BeCN2 in I-42d, at 3 GPa by DFT (PBEsol) (remark: without LO-TO splitting) -> highest zone-center phonon frequency 2183 cm⁻¹
Nb3Rh in Pm-3n by DFT (r2SCAN) (remark: without LO-TO splitting) -> highest zone-center phonon frequency 302 cm⁻¹
BaTiP2O8 in P-3m1 by DFT (LDA) -> calculated smallest direct gap 2.503 eV
GeGaAsS in P3m1 by rev-vdW-DF2 (remark: doubtful) -> mean electron effective mass 0.18 electron masses
Ti2VSi3 in Amm2, +1.6% equibiaxial strain in (100) by PET-OMat-S (machine-learned potential) -> energy relative to the unstrained cell 3.490 meV/atom, mean in-plane stress, positive in tension 2.460 GPa
Na2SnF6 (sodium hexafluorostannate) in P-31m by r2SCAN+D3(BJ)-ATM -> mean electron effective mass 0.66 electron masses
Ca2PtO4 in Imma by DFT (PBEsol) (remark: without LO-TO splitting) -> highest zone-center phonon frequency 626 cm⁻¹
AgAuZnCl4 in I-4 by DFT (PBEsol) (remark: doubtful: the cell and its end members may not have kept one structure) -> energy of mixing from Ag2ZnCl4 and Au2ZnCl4 in the I-4 structure -1.339 meV/atom